Computed values

| formula | symmetry | theory | remark | result |
|---|---|---|---|---|
| Ni2V2O7 | P21/c | r2SCAN+U | the magnetic order is undecided | largest atomic moment 1.69 μB; magnetisation 0.00 T; lead of parallel spins over the best other order -3 meV per magnetic atom |
| ordered MgSe0.6S0.4 | C2 | r2SCAN+rVV10 | - | energy of formation -1.5 eV per atom |